| formula | space group | system | theory | net spin within the atom's Voronoi cell [electrons] | PAW-sphere s spin population of the atom [electrons] | l = 1 component of the spin population in the atom's PAW sphere [electrons] | Nd↑ − Nd↓ in the atom's PAW sphere [electrons] | f-electron spin density integrated over the atomic PAW sphere [electrons] |
|---|---|---|---|---|---|---|---|---|
| alpha-Al2O3 | R-3c | Ga-Y pair (GaAl–YAl), charge +1, spin 1/2, about C1 symmetry, nucleus: Y with 8 O at 2.07 to 3.07 Å, part of the defect, 4.24 Å from the atom with the most spin | HSE | 0.005 | 0.001 | 0.008 | 0.005 | 0.002 |